Calculated properties

* Cl-covered Ag(111) at a coverage of 3.5 Cl atoms/nm², starting from the clean surface, removal of one surface atom as AgCl(g), 0.86 nm² cell: rev-vdW-DF2//r2SCAN+rVV10 (remark: not checked against measurements; an upper bound) removal energy (at the easiest site found, with any ligands taken from the surface) 3.15 eV
* silicon (100) surface, initially bare with p(2×2) buckled dimers, with 6.8 × 10¹⁴ Cl atoms/cm² adsorbed, removal of one surface atom as SiCl4(g), 1.18 nm² cell: r2SCAN+rVV10 (remark: not checked against measurements; an upper bound) removal energy (at the easiest site found, with any ligands taken from the surface) 5.93 eV
* AlN(10-10), with one F on each top Al and one H on each top N, after replacing 4.3 N per nm² by 3 F each, removal of one surface atom as AlF3(g), 0.93 nm² cell: HSE06//r2SCAN+rVV10 (remark: not checked against measurements; a rebuilt layer, which a real surface needn't reach; an upper bound) removal energy (at the easiest site found, with any ligands taken from the surface) 2.52 eV
* m-HfO2(-111) with 2.3 terminal and 2.3 bridging OH nm⁻², after F substitution of 3.1 OH nm⁻², removal of one surface atom as HfF4(g), 1.31 nm² cell: r2SCAN+rVV10 (remark: not checked against measurements; an upper bound) removal energy (at the easiest site found, with any ligands taken from the surface) 7.19 eV
* Si0.5Ge0.5(100), with OH on each dimer's Si and H on its Ge, on alternate sides of the row, removal of one surface atom as GeH(g), 1.23 nm² cell: r2SCAN+rVV10 (remark: not checked against measurements; an upper bound; one random arrangement of the alloy) removal energy (at the easiest site found, with any ligands taken from the surface) 5.80 eV
* F-covered Al(111) at a coverage of 29.0 F atoms/nm², starting from the clean surface, removal of one surface atom as AlF3(g), 0.83 nm² cell: RPBE//r2SCAN+rVV10 (remark: not checked against measurements; a rebuilt layer, which a real surface needn't reach; an upper bound) removal energy (at the easiest site found, with any ligands taken from the surface) 3.78 eV
* germanium (100) surface, initially bare with p(2×2) buckled dimers, with 3.1 × 10¹⁴ Cl atoms/cm² adsorbed, removal of one surface atom as GeCl2(g), 1.28 nm² cell: HSE06//r2SCAN+rVV10 (remark: not checked against measurements; an upper bound) removal energy (at the easiest site found, with any ligands taken from the surface) 3.24 eV
* Br-covered Cu(110) at a coverage of 16.7 Br atoms/nm², starting from the clean surface, removal of one surface atom as Cu(g), 0.72 nm² cell: rev-vdW-DF2//r2SCAN+rVV10 (remark: not checked against measurements; a rebuilt layer, which a real surface needn't reach; an upper bound) removal energy (at the easiest site found, with any ligands taken from the surface) 4.40 eV
* rutile TiO2 with 7.8 substitutions per nm² (2 F for one O) on its originally clean (110) facet, removal of one surface atom as TiF4(g), 1.15 nm² cell: RPBE//r2SCAN+rVV10 (remark: not checked against measurements; a rebuilt layer, which a real surface needn't reach; an upper bound; sensitive to the slab's thickness) removal energy (at the easiest site found, with any ligands taken from the surface) 1.27 eV
* I/RuAl(110) with 8.0 I atoms nm⁻² adsorbed on the originally clean surface, removal of one surface atom as AlI3(g), 1.00 nm² cell: r2SCAN+rVV10 (remark: not checked against measurements; an upper bound; r2SCAN+rVV10's magnetism here may be an artefact) removal energy (at the easiest site found, with any ligands taken from the surface) 4.25 eV
* Cl/O/Mo(110) (14.3 Cl nm⁻² adsorbed after ½ ML O in threefold hollows with 2×1 order), removal of one surface atom as MoCl2(g), 1.12 nm² cell: RPBE//r2SCAN+rVV10 (remark: not checked against measurements; a rebuilt layer, which a real surface needn't reach; an upper bound) removal energy (at the easiest site found, with any ligands taken from the surface) 2.44 eV
* GaN(10-10) (initially clean) + 4.1 HCl(ads) per nm², removal of one surface atom as NH3(g), 0.99 nm² cell: rev-vdW-DF2//r2SCAN+rVV10 (remark: not checked against measurements; an upper bound) removal energy (at the easiest site found, with any ligands taken from the surface) 5.68 eV
* InP(110) (initially clean) + 2.0 HBr(ads) per nm², removal of one surface atom as InBr3(g), 1.47 nm² cell: RPBE//r2SCAN+rVV10 (remark: not checked against measurements; an upper bound) removal energy (at the easiest site found, with any ligands taken from the surface) 2.19 eV
* hydroxylated α-Al2O3(0001) with 15.3 bridging OH/nm², after substitution of 5.1 OH/nm² by Br, removal of one surface atom as AlBr3(g), 1.37 nm² cell: rev-vdW-DF2//r2SCAN+rVV10 (remark: not checked against measurements; a rebuilt layer, which a real surface needn't reach; an upper bound) removal energy (at the easiest site found, with any ligands taken from the surface) 2.92 eV
* hydroxylated α-quartz SiO2(0001) (9.7 geminal silanols/nm²) after adsorption of 4.2 HF/nm², removal of one surface atom as H2O(g), 1.44 nm² cell: HSE06//r2SCAN+rVV10 (remark: not checked against measurements; a rebuilt layer, which a real surface needn't reach; an upper bound) removal energy (at the easiest site found, with any ligands taken from the surface) 0.48 eV
* rearranged form of amorphous InGaZnO4 with OH, after replacing 5.2 OH per nm² by Cl, removal of one surface atom as ZnCl2(g), 1.16 nm² cell: RPBE//r2SCAN+rVV10 (remark: not checked against measurements; a rebuilt layer, which a real surface needn't reach; an upper bound; one patch of a glass that a learned potential made) removal energy (at the easiest site found, with any ligands taken from the surface) 1.44 eV
* H-covered Rh(111) at a coverage of 4.0 H atoms/nm², starting from the clean surface, removal of one surface atom as Rh(g), 0.75 nm² cell: r2SCAN+rVV10 (remark: not checked against measurements; an upper bound; its electronic state is in doubt; r2SCAN+rVV10's magnetism here may be an artefact) removal energy (at the easiest site found, with any ligands taken from the surface) 7.11 eV
* initially bare Ni(100), after adsorbing 4.2 S per nm², removal of one surface atom as Ni(g), 0.96 nm² cell: r2SCAN+rVV10 (remark: not checked against measurements; an upper bound) removal energy (at the easiest site found, with any ligands taken from the surface) 5.80 eV